Simulation summary

With r2SCAN+SOC, we obtain for In<sub>2</sub>GaNaCl<sub>6</sub> in R-3 a mean atomic volume of 26.0 A^3/atom.
With DFT (LDA), we obtain for TiSi<sub>5</sub>Mo<sub>2</sub>Ru<sub>4</sub> in I4/mmm a mean atomic volume of 12.9 A^3/atom.